Calculated properties

Calculations on WNiPt (Pmmn) with DFT (r2SCAN) yield a total magnetic moment per atom of 0.00 Bohr magnetons per atom.

With DFT (r2SCAN), we obtain for the (110) surface of LaGeSe (P4/nmm, No. 129) a surface energy γ of 0.32 J m⁻².

Calculations on CdZn3S4 (P-43m) with r2SCAN+rVV10 yield a crystal density of 4.39 g/cm³, an E_hull (compound itself excluded from the hull) of 17 meV/atom and a crystal binding energy relative to isolated atoms of 3.23 eV atom⁻¹.

Calculations on MoO3 (Fdd2, No. 43) with DFT (r2SCAN) yield a K0 of 24 GPa.

With DFT (r2SCAN), we obtain for NaAlCr4Te8 (F-43m, No. 216) a K0 of 47 GPa.

With DFT (r2SCAN), we obtain for the (110) surface of inverse perovskite Sr3PbO (remark: on (110), with the saddle 0.47 eV below the gas) a r2SCAN E_act for surface dissociation of NH3 (gas-phase initial state) of 0.00 eV.

With DFT (r2SCAN), we obtain for SrPd2As2 (P4/nmm, No. 129) an elastic shear modulus of 30 GPa and a Young modulus of 82 GPa.

With DFT (r2SCAN), we obtain for NaMoSeS (P-1, No. 2) an E_f of -0.98 eV atom⁻¹.

With r2SCAN+U, we obtain for Fe8MoO3(PO4)(P2O7)3 (P1, No. 1) a maximum on-site magnetic moment of 3.45 μB, a net magnetization of 0.00 T and a ferromagnetic stabilization energy relative to the lowest competing magnetic order of -11 meV per magnetic atom.

Calculations on CdGa7Al7PbAs16 (C2, No. 5) with hybrid DFT (HSE06) yield an E_f of -0.45 eV atom⁻¹.

Calculations on the (100) surface of Sc2InS4 (Fd-3m, No. 227) with DFT (r2SCAN) yield a surface energy γ of 0.41 J m⁻².

With r2SCAN+rVV10, we obtain for Pt2Cu (C2/m, No. 12) an elastic shear modulus of 82 GPa and a Young modulus of 223 GPa.